{"formula": "aqueous oxidation of the Si-Sb bond of SiH2(OH)-SbH2 (a cluster model of antimony-doped silicon) by H2O2 with HF", "case": "extra explicit H2O: 3, etchant: 1 M and preassociated, oxidation: single-step", "xc": "ωB97M-V/SMD//B3LYP-D4", "remark": "this method missed its lab check", "E_el(reactant complex) − E_el(separated reactants) [kJ/mol]": -31.3, "electronic energy of the transition state relative to the separated reactants (Si-O forms, Sb-O forms, Si-Sb breaks, O-O breaks and 3 H transfers) [kJ/mol]": 34.5, "ΔE_elec of the product complex vs. separated reactants [kJ/mol]": -489.3}
{"formula": "gas-phase dissociative electron attachment e⁻ + Ta(NtBu)(OH) → Ta(NtBu) + OH⁻", "xc": "CCSD(T)//ωB97X-D3(BJ)", "remark": "not checked against measurements", "thermochemical threshold at 0 K [eV]": 3.34}
{"formula": "polar orthorhombic HfO2 (space group Pca2_1) with 6.25% of the cations replaced by Al and 3.12% of the anions replaced by H", "case": "zero external stress, one special quasi-random Hf30Al2O62H2 cell, domain-wall-free switching with interchange of the spacer and polar layers", "xc": "r²SCAN+rVV10", "mean anion travel with respect to the cation sublattice [Å]": 0.506, "effective anion charge averaged over the switching path [e]": -1.92}
{"formula": "bare Au(111)", "case": "etch step CH3F(g) → CH3 (on 1 Au) + F (on 2 Au) (CH3F breaking its C-F bond), 1.16 nm² cell", "xc": "r²SCAN+rVV10", "ZPE contribution to the adsorption energy of the unreacted adsorbed state [eV]": 0.01, "change in zero-point energy from the separated reactants to the product [eV]": -0.07}
{"formula": "AlAs", "sg": "#216", "case": "isotropic in-plane tensile strain, (111) orientation, out-of-plane lattice spacing optimized", "xc": "r²SCAN", "ε_zz at ε_xx = ε_yy = 12% [%]": -4.5, "ε_zz at ε_xx = ε_yy = 14% [%]": -5.1, "ε_zz at ε_xx = ε_yy = 16% [%]": -5.6, "ε_zz at ε_xx = ε_yy = 18% [%]": -6.1, "ε_zz at ε_xx = ε_yy = 20% [%]": -6.6, "ε_zz at ε_xx = ε_yy = 22% [%]": -7.1}
{"formula": "bare molybdenum (110) substrate", "case": "band of the antisymmetric Si-C stretch of CH3 bonded to Mo and Si (one mode per cell) at the reacting site before the step F* + SiMe3* → SiMe3F (earlier: SiMe3F dissociates at its bond to F), in-plane cell area of 1.1 nm²", "xc": "PBEsol", "remark": "such values missed their lab check in r2SCAN+rVV10", "harmonic frequency ω [1/cm]": 634}
{"formula": "IrSi", "sg": "#62", "case": "Ni-on-Ir substitution, chemical-potential range limited by precipitation of the pure elements or by vacancies forming spontaneously, without other compounds as competing phases", "xc": "RPBE on r²SCAN geometries", "remark": "not checked against measurements", "solution energy of Ni under Ir-rich conditions, relative to bulk Ni [eV]": 0.07, "solution energy of Ni under Si-rich conditions, relative to bulk Ni [eV]": -1.26}
{"formula": "amorphous mixed oxide of indium, gallium and zinc in the atomic proportions 3:2:1", "case": "O atom (neighbours Ga at 1.89 Å (which has 4 O), Ga at 1.93 Å (3 O), Zn at 2.02 Å (5 O), In at 2.35 Å (5 O); 2.51 Å from the defect) at an O vacancy holding one H (charge +1; as H on metal; the missing O was bonded to 2 In, 1 Ga and 1 Zn; nearest metals Ga at 1.9 Å, Zn at 2.1 Å, In at 2.3 Å, In at 2.7 Å and In at 3.2 Å)", "xc": "LAK on r²SCAN geometries", "remark": "such values missed their lab check; a learned potential made the glass; the sign means little, as η is near 1", "nuclear quadrupole coupling constant C_Q of ¹⁷O [MHz]": -3.07, "EFG tensor asymmetry": 0.97}